Calculated properties

Calculations on K3TlF4 [Amm2, #38] with DFT-r2SCAN yield a per-atom electron population of the occupied K(3p) states of 6.0, a centre of gravity of the occupied K 3p states with respect to the top of the valence band of -12.50 eV, a per-atom electron population of the occupied Tl(6s) states of 1.8, a centre of gravity of the occupied Tl 6s states with respect to the top of the valence band of -3.39 eV, a per-atom electron population of the occupied Tl(6p) states of 0.5 and a centre of gravity of the occupied Tl 6p states with respect to the top of the valence band of -3.37 eV.

With DFT-r2SCAN, we obtain for Cs2TeF6 [P63mc, #186] a per-atom electron population of the occupied Cs(5p) states of 6.0, a centre of gravity of the occupied Cs 5p states with respect to the top of the valence band of -6.10 eV, a per-atom electron population of the occupied Te(5s) states of 1.6, a centre of gravity of the occupied Te 5s states with respect to the top of the valence band of -8.06 eV, a per-atom electron population of the occupied Te(5p) states of 1.5 and a centre of gravity of the occupied Te 5p states with respect to the top of the valence band of -5.41 eV.

With DFT-r2SCAN, we obtain for Sr2Ir2Si [C2/c, #15] a per-atom electron population of the occupied Ir(5d) states of 8.4, a centre of gravity of the occupied Ir 5d states with respect to the Fermi energy of -2.49 eV, a per-atom electron population of the occupied Si(3p) states of 3.0 and a centre of gravity of the occupied Si 3p states with respect to the Fermi energy of -3.74 eV.

Calculations on CuMnTiS4 [Imma] with DFT-r2SCAN yield a per-atom electron population of the occupied S(3p) states of 4.8 and a centre of gravity of the occupied S 3p states with respect to the Fermi energy of -3.79 eV.

Calculations on MgV2Rh9 [P4/mmm, #123] with DFT-r2SCAN yield a per-atom electron population of the occupied V(3d) states of 3.7, a centre of gravity of the occupied V 3d states with respect to the Fermi energy of -2.34 eV, a per-atom electron population of the occupied Rh(4d) states of 8.2 and a centre of gravity of the occupied Rh 4d states with respect to the Fermi energy of -2.90 eV.

With r2SCAN+rVV10, we obtain for YAgMgTe3 [P21/m, #11] a per-atom electron population of the occupied Ag(4d) states of 9.9, a centre of gravity of the occupied Ag 4d states with respect to the top of the valence band of -4.56 eV, a per-atom electron population of the occupied Y(4d) states of 1.9, a per-atom electron population of the occupied Te(5s) states of 1.8, a centre of gravity of the occupied Te 5s states with respect to the top of the valence band of -10.96 eV and a per-atom electron population of the occupied Te(5p) states of 4.8.

Calculations on ScCuGa [P-6m2] with DFT-r2SCAN yield a per-atom electron population of the occupied Sc(3d) states of 1.8, a centre of gravity of the occupied Sc 3d states with respect to the Fermi energy of -2.04 eV, a per-atom electron population of the occupied Cu(3d) states of 9.7, a centre of gravity of the occupied Cu 3d states with respect to the Fermi energy of -3.40 eV, a per-atom electron population of the occupied Ga(4s) states of 1.3 and a centre of gravity of the occupied Ga 4s states with respect to the Fermi energy of -6.72 eV.

Calculations on BaAlBO4 [Cm] with DFT-r2SCAN yield a per-atom electron population of the occupied O(2p) states of 5.2 and a centre of gravity of the occupied O 2p states with respect to the top of the valence band of -2.52 eV.

Calculations on C7H7Cl2NO2S [P-1, #2] with r2SCAN+rVV10 yield a per-atom electron population of the occupied N(2p) states of 4.0, a centre of gravity of the occupied N 2p states with respect to the top of the valence band of -5.51 eV, a per-atom electron population of the occupied S(3p) states of 1.5, a centre of gravity of the occupied S 3p states with respect to the top of the valence band of -7.37 eV, a per-atom electron population of the occupied Cl(3p) states of 5.1 and a centre of gravity of the occupied Cl 3p states with respect to the top of the valence band of -3.30 eV.

Calculations on CaLaPtAu [Amm2] with DFT-r2SCAN yield a per-atom electron population of the occupied La(5d) states of 2.3, a centre of gravity of the occupied La 5d states with respect to the Fermi energy of -2.66 eV, a per-atom electron population of the occupied La(4f) states of 0.2, a centre of gravity of the occupied La 4f states with respect to the Fermi energy of -2.40 eV, a per-atom electron population of the occupied Pt(5d) states of 9.1 and a centre of gravity of the occupied Pt 5d states with respect to the Fermi energy of -3.15 eV.

Calculations on Sc4Mg3In [R-3m, #166] with DFT-r2SCAN yield a per-atom electron population of the occupied Sc(3d) states of 2.0, a centre of gravity of the occupied Sc 3d states with respect to the Fermi energy of -1.05 eV, a per-atom electron population of the occupied In(5s) states of 1.3, a centre of gravity of the occupied In 5s states with respect to the Fermi energy of -5.88 eV, a per-atom electron population of the occupied In(5p) states of 3.2 and a centre of gravity of the occupied In 5p states with respect to the Fermi energy of -2.11 eV.

With DFT-r2SCAN, we obtain for MnFe6Si [Cmmm, #65] a per-atom electron population of the occupied Mn(3d) states of 5.5, a centre of gravity of the occupied Mn 3d states with respect to the Fermi energy of -3.82 eV, a per-atom electron population of the occupied Fe(3d) states of 6.8, a centre of gravity of the occupied Fe 3d states with respect to the Fermi energy of -2.71 eV, a per-atom electron population of the occupied Si(3p) states of 3.3 and a centre of gravity of the occupied Si 3p states with respect to the Fermi energy of -4.84 eV.

With r2SCAN+rVV10, we obtain for C6H6BIO2 [P-1] a per-atom electron population of the occupied O(2p) states of 4.9, a centre of gravity of the occupied O 2p states with respect to the top of the valence band of -4.85 eV, a per-atom electron population of the occupied I(5p) states of 5.0 and a centre of gravity of the occupied I 5p states with respect to the top of the valence band of -1.41 eV.

Calculations on Ti3IrSe6 [R-3] with DFT-r2SCAN yield a per-atom electron population of the occupied Ti(3d) states of 2.8, a centre of gravity of the occupied Ti 3d states with respect to the Fermi energy of -2.78 eV, a per-atom electron population of the occupied Ir(5d) states of 7.8, a centre of gravity of the occupied Ir 5d states with respect to the Fermi energy of -3.38 eV, a per-atom electron population of the occupied Se(4p) states of 4.5 and a centre of gravity of the occupied Se 4p states with respect to the Fermi energy of -4.06 eV.

Calculations on KTlNiF6 [P-31c, #163] with r2SCAN+U yield a per-atom electron population of the occupied K(3p) states of 6.0, a centre of gravity of the occupied K 3p states with respect to the top of the valence band of -10.00 eV, a per-atom electron population of the occupied Tl(6s) states of 0.7, a centre of gravity of the occupied Tl 6s states with respect to the top of the valence band of -5.43 eV, a per-atom electron population of the occupied Tl(6p) states of 0.5 and a centre of gravity of the occupied Tl 6p states with respect to the top of the valence band of -3.35 eV.

Calculations on Sr2Mg3Au6 [R-3c, #167] with DFT-r2SCAN yield a per-atom electron population of the occupied Au(5d) states of 9.8 and a centre of gravity of the occupied Au 5d states with respect to the Fermi energy of -4.71 eV.

With DFT-r2SCAN, we obtain for Pr4NS3Cl3 [P63mc, #186] a per-atom electron population of the occupied Cl(3p) states of 5.5 and a centre of gravity of the occupied Cl 3p states with respect to the top of the valence band of -3.48 eV.

With DFT-r2SCAN, we obtain for La2Cu4InGa3 [P-4m2] a per-atom electron population of the occupied Ga(4p) states of 2.5 and a centre of gravity of the occupied Ga 4p states with respect to the Fermi energy of -2.29 eV.

With DFT-r2SCAN, we obtain for rhodium trifluoride [Cmc21, #36] a per-atom electron population of the occupied Rh(4d) states of 7.0, a centre of gravity of the occupied Rh 4d states with respect to the top of the valence band of -2.25 eV, a per-atom electron population of the occupied F(2p) states of 5.5 and a centre of gravity of the occupied F 2p states with respect to the top of the valence band of -4.92 eV.

With DFT-r2SCAN, we obtain for LaIr3B2 [P6/mmm, #191] a per-atom electron population of the occupied B(2p) states of 2.5 and a centre of gravity of the occupied B 2p states with respect to the Fermi energy of -4.91 eV.

Calculations on IrGe2 [I4/mcm, #140] with DFT-r2SCAN yield a per-atom electron population of the occupied Ir(5d) states of 8.0, a centre of gravity of the occupied Ir 5d states with respect to the Fermi energy of -3.61 eV, a per-atom electron population of the occupied Ge(4s) states of 1.5, a centre of gravity of the occupied Ge 4s states with respect to the Fermi energy of -8.95 eV, a per-atom electron population of the occupied Ge(4p) states of 2.6 and a centre of gravity of the occupied Ge 4p states with respect to the Fermi energy of -4.52 eV.

Calculations on ZnInF5 [C2/c, #15] with DFT-r2SCAN yield a per-atom electron population of the occupied Zn(3d) states of 9.9, a centre of gravity of the occupied Zn 3d states with respect to the top of the valence band of -2.76 eV, a per-atom electron population of the occupied In(5s) states of 0.4, a centre of gravity of the occupied In 5s states with respect to the top of the valence band of -5.14 eV, a per-atom electron population of the occupied In(5p) states of 0.5 and a centre of gravity of the occupied In 5p states with respect to the top of the valence band of -3.26 eV.

Calculations on yttrium sulfide [Ia-3, #206] with r2SCAN+rVV10 yield a per-atom electron population of the occupied Y(4d) states of 1.7, a per-atom electron population of the occupied S(3p) states of 4.8 and a centre of gravity of the occupied S 3p states with respect to the top of the valence band of -1.72 eV.

Calculations on Li4BiInO6 [C2] with DFT-r2SCAN yield a per-atom electron population of the occupied In(5p) states of 0.7, a centre of gravity of the occupied In 5p states with respect to the top of the valence band of -2.70 eV, a per-atom electron population of the occupied O(2p) states of 5.1 and a centre of gravity of the occupied O 2p states with respect to the top of the valence band of -1.58 eV.

With DFT-r2SCAN, we obtain for Sc4CoRh3 [Pmmm, #47] a per-atom electron population of the occupied Sc(3d) states of 1.8, a centre of gravity of the occupied Sc 3d states with respect to the Fermi energy of -2.38 eV, a per-atom electron population of the occupied Co(3d) states of 7.9, a centre of gravity of the occupied Co 3d states with respect to the Fermi energy of -1.91 eV, a per-atom electron population of the occupied Rh(4d) states of 8.4 and a centre of gravity of the occupied Rh 4d states with respect to the Fermi energy of -2.83 eV.

Calculations on LiAcPt2In [I-4m2] with DFT-r2SCAN yield a per-atom electron population of the occupied Ac(6d) states of 2.1, a centre of gravity of the occupied Ac 6d states with respect to the Fermi energy of -3.16 eV, a per-atom electron population of the occupied Ac(5f) states of 0.5, a centre of gravity of the occupied Ac 5f states with respect to the Fermi energy of -2.87 eV, a per-atom electron population of the occupied Pt(5d) states of 9.1 and a centre of gravity of the occupied Pt 5d states with respect to the Fermi energy of -3.16 eV.

Calculations on Ni4GaAl3 [R3] with DFT-r2SCAN yield a per-atom electron population of the occupied Al(3p) states of 2.3 and a centre of gravity of the occupied Al 3p states with respect to the Fermi energy of -4.10 eV.

With r2SCAN+U, we obtain for nickel aluminate [Imma, #74] a per-atom electron population of the occupied Ni(3d) states of 8.1, a centre of gravity of the occupied Ni 3d states with respect to the top of the valence band of -3.09 eV, a per-atom electron population of the occupied Al(3p) states of 0.7, a centre of gravity of the occupied Al 3p states with respect to the top of the valence band of -4.58 eV, a per-atom electron population of the occupied O(2p) states of 5.2 and a centre of gravity of the occupied O 2p states with respect to the top of the valence band of -3.59 eV.

With r2SCAN+U, we obtain for Ag4NiF6 [P4/mnc, #128] a per-atom electron population of the occupied Ag(4d) states of 9.9, a centre of gravity of the occupied Ag 4d states with respect to the top of the valence band of -1.01 eV, a per-atom electron population of the occupied Ni(3d) states of 8.2, a centre of gravity of the occupied Ni 3d states with respect to the top of the valence band of -2.52 eV, a per-atom electron population of the occupied F(2p) states of 5.7 and a centre of gravity of the occupied F 2p states with respect to the top of the valence band of -3.59 eV.

Calculations on SrPuIrO6 [P-31c, #163] with r2SCAN+U yield a per-atom electron population of the occupied O(2p) states of 4.8 and a centre of gravity of the occupied O 2p states with respect to the top of the valence band of -3.42 eV.

Calculations on SmAuAl [Pnma, #62] with DFT-r2SCAN yield a per-atom electron population of the occupied Sm(5d) states of 2.2, a centre of gravity of the occupied Sm 5d states with respect to the Fermi energy of -2.37 eV, a per-atom electron population of the occupied Au(5d) states of 9.5, a centre of gravity of the occupied Au 5d states with respect to the Fermi energy of -5.28 eV, a per-atom electron population of the occupied Al(3p) states of 2.4 and a centre of gravity of the occupied Al 3p states with respect to the Fermi energy of -2.49 eV.

Calculations on Li2Mg2IrAuIn2 [P-4m2, #115] with DFT-r2SCAN yield a per-atom electron population of the occupied In(5p) states of 3.0 and a centre of gravity of the occupied In 5p states with respect to the Fermi energy of -2.89 eV.